DFT results

formula, symmetry, case, theory, result, expt.
trigonal Fe2Si, P-3m1, "biaxial ε∥ = +1%, (0001) plane", HSE06 hybrid DFT, total magnetic moment per atom 1.47 μB/atom, -
Heusler FeCo2Ge, -, "biaxial ε∥ = -1%, (001) plane", PBEsol+SOC, largest atomic spin magnetic moment 2.737 Bohr magnetons; maximum absolute m_orb over all atomic sites 0.067 Bohr magnetons, -
rhombohedral Au3In2, R-3m, -, r2SCAN meta-GGA, average volume per atom 22.3 A^3/atom, -
alpha-SnSe, Pnma, uniaxially strained by +1.5% along [001], vdW-DF-C09, calculated smallest valence-to-conduction band gap at the same k-point 0.975 eV, unstrained SnSe (Pnma): smallest direct gap = 1.3 eV